Computed values

* isolated slab with 6 metal-atom layers built from bulk P21/c ZrO₂ in the (010) orientation, adsorbate density 2 H₂O/27 Å² on each face: r2SCAN+rVV10 (remark: not checked against measurements) surface excess stress parallel to the cell edge of length 5.13 Å (positive values indicate tension) 0.50 N/m, surface stress σs perpendicular to the 5.13 Å cell vector (negative if compressive) -1.66 N/m, surface shear stress magnitude along the 5.13 Å cell vector 0.74 N/m